Calculated properties

Calculations on the gas-phase dissociation Ta(NEt)F3 → TaF3 + NEt with r2SCAN-D4//ωB97X-D3(BJ) (remark: not checked against measurements) yield a bond dissociation energy at 0 K of 5.85 eV.
With CCSD(T)//ωB97X-D3(BJ), we obtain for PH₃ → PH₂ + H (gas phase) (remark: not checked against measurements) a bond dissociation energy at 0 K of 3.47 eV.